First-principles data

PBE-D3 predicts that TON-framework SiGeO4 containing 12 –CF2– bridges has a bulk modulus of 31.5 GPa, a low-frequency dielectric constant of 4.40 and a mass density of 2.74 g cm⁻³.